DFT results

- cubic SnSr6O8 in Fm-3m, no. 225: HSE06 birefringence Δn (λ = 193 nm, HSE06 bands) 0.000, real part of the complex refractive index at 193 nm from HSE06 bands 2.02
- rhombohedral YCrB2O6 in R-3, no. 148: HSE06 birefringence Δn (λ = 193 nm, HSE06 bands) 0.169, real part of the complex refractive index at 193 nm from HSE06 bands 2.24